Simulation summary

ScZr2PdCu2Al3 [No. 38], Au_Pd defect, 1 in every 4 substituted by HSEsol => electronic density of states near the Fermi level (within about 0.4 eV) 0.478 states/eV per atom
TiPt2Al [No. 123], ε_biaxial = -1%, strain plane (001) by DFT (PBEsol) => electronic density of states near the Fermi level (within about 0.4 eV) 0.656 states/eV per atom
hexagonal WC [P-6m2], Lu substituting for W, 1 in 18 by rev-vdW-DF2 (remark: doubtful: the average over energy may be far from the value at the Fermi level itself, and can even change the other way) => electronic density of states near the Fermi level (within about 0.4 eV) 0.322 states/eV per atom
Mo3Ir [No. 223], Li_Ir defect, 1 in every 8 substituted by SOGGA => electronic density of states near the Fermi level (within about 0.4 eV) 0.976 states/eV per atom
Ag9Al2Sn [No. 123], neutral C_i defect, cell size N_atoms = 24 by hybrid DFT (HSE06) => electronic density of states near the Fermi level (within about 0.4 eV) 0.243 states/eV per atom
A15 triniobium germanide, Mg_Nb defect, dopant: Mg, 4.17% by DFT (PBEsol) => electronic density of states near the Fermi level (within about 0.4 eV) 0.921 states/eV per atom
Ta3Cu [No. 223], Nb_Ta defect, 1 in every 24 substituted by hybrid DFT (HSE06) => electronic density of states near the Fermi level (within about 0.4 eV) 0.966 states/eV per atom
WTi3Mo2C6 [No. 12] by DFT (PBEsol) => electronic density of states near the Fermi level (within about 0.4 eV) 0.330 states/eV per atom
Nb5WCN5 [No. 8] by DFT (PBEsol) => electronic density of states near the Fermi level (within about 0.4 eV) 0.228 states/eV per atom
AuCu2 [No. 194], neutral C_i defect, cell size N_atoms = 36 by BEEF-vdW => electronic density of states near the Fermi level (within about 0.4 eV) 0.309 states/eV per atom
Pt2B [No. 194], S_B defect, 1 in every 8 substituted by hybrid DFT (HSE06) => electronic density of states near the Fermi level (within about 0.4 eV) 0.322 states/eV per atom
Ir3Ni5Si8 [No. 8], neutral V_Ni defect (next to 2 Ir, 2 Ni and 6 Si), cell size N_atoms = 32 by DFT (PBEsol) => electronic density of states near the Fermi level (within about 0.4 eV) 0.259 states/eV per atom
In2GaP2As [No. 164], Se_As defect, 1 in every 4 substituted by PBEsol+D3(BJ) => electronic density of states near the Fermi level (within about 0.4 eV) 0.438 states/eV per atom
MgCu3Ga2 [No. 194] by mBEEF => electronic density of states near the Fermi level (within about 0.4 eV) 0.273 states/eV per atom
Pd3In [No. 221], Sr_In defect, 1 in every 8 substituted by r2SCAN+SOC => electronic density of states near the Fermi level (within about 0.4 eV) 0.690 states/eV per atom
La3PdCu3 [No. 44], neutral V_Cu defect (next to 2 Cu), cell size N_atoms = 35 by DFT (r2SCAN) => electronic density of states near the Fermi level (within about 0.4 eV) 0.828 states/eV per atom
HfTi5Ga6 [No. 71] by DFT (PBEsol) => electronic density of states near the Fermi level (within about 0.4 eV) 0.720 states/eV per atom, polycrystalline shear modulus in the Voigt-Reuss-Hill approximation 73.34 GPa, polycrystalline Young's modulus (Hill) 184.5 GPa, ν_H 0.258, longitudinal wave speed c_L in a polycrystal 5.497 km/s, S-wave velocity of the polycrystalline material 3.140 km/s
Nb4SiBi2 [I4/mcm] by HSE12s => electronic density of states near the Fermi level (within about 0.4 eV) 0.474 states/eV per atom
V2MoIr [No. 225], Ni_Ir defect, 1 in every 8 substituted by hybrid DFT (HSE06) => electronic density of states near the Fermi level (within about 0.4 eV) 0.490 states/eV per atom, spin polarization near E_F 71.73 %, total magnetization of the cell 10.27 μB, highest spin magnetic moment among all atomic sites 1.238 μB
Ti6N5 [No. 12], neutral N_i defect, cell size N_atoms = 33 by MVS => electronic density of states near the Fermi level (within about 0.4 eV) 0.411 states/eV per atom
Sr2IrCoSi2 [No. 115], Fe_Ir defect, 1 in every 4 substituted by MS1 => electronic density of states near the Fermi level (within about 0.4 eV) 0.532 states/eV per atom
Pd7Cu2 [No. 12] by hybrid DFT (HSE06) => electronic density of states near the Fermi level (within about 0.4 eV) 0.694 states/eV per atom
WMoCuAl5 [No. 123], neutral V_Mo defect, cell size N_atoms = 32 by DFT (PBEsol) => electronic density of states near the Fermi level (within about 0.4 eV) 0.246 states/eV per atom
Zr2Al2Si2C5 [No. 166], neutral Si_Zr defect, cell size N_atoms = 33 by hybrid DFT (HSE06) => electronic density of states near the Fermi level (within about 0.4 eV) 0.124 states/eV per atom
ScZr2P [No. 63], B_P defect, 1 in every 6 substituted by r2SCAN+SOC => electronic density of states near the Fermi level (within about 0.4 eV) 0.800 states/eV per atom
Sc3Zr3MnSb2 [P-62m], neutral Sb vacancy, 27-atom cell by hybrid DFT (HSE06) => electronic density of states near the Fermi level (within about 0.4 eV) 0.574 states/eV per atom, spin polarization near E_F 43.95 %, total magnetization of the cell 6.162 μB, highest spin magnetic moment among all atomic sites 3.702 μB
Gd2C3 [I-43d], Ba substituting for Gd, 6.25% Ba by DFT (PBEsol) => electronic density of states near the Fermi level (within about 0.4 eV) 0.492 states/eV per atom, spin polarization near E_F -39.44 %, total magnetization of the cell 104.5 μB, highest spin magnetic moment among all atomic sites 6.894 μB
Ba2Zn3TlSn4 [No. 115] by DFT (r2SCAN) (remark: doubtful) => electronic density of states near the Fermi level (within about 0.4 eV) 0.245 states/eV per atom
SnSi3C [No. 44], N_C defect (next to 4 Sn), 1 in every 10 substituted by hybrid DFT (HSE06) => electronic density of states near the Fermi level (within about 0.4 eV) 0.111 states/eV per atom
SnGe11 [No. 6], P_Ge defect (site 1 of 11), 1 in every 44 substituted by WC (remark: doubtful) => electronic density of states near the Fermi level (within about 0.4 eV) 0.095 states/eV per atom
Zr3NbTe8 [R-3m] by rVV10 => electronic density of states near the Fermi level (within about 0.4 eV) 0.499 states/eV per atom
TaRhCo4 [No. 216], Ni_Co defect, 1 in every 16 substituted by DFT (PBEsol) => electronic density of states near the Fermi level (within about 0.4 eV) 1.365 states/eV per atom, spin polarization near E_F -49.89 %, highest spin magnetic moment among all atomic sites 1.308 μB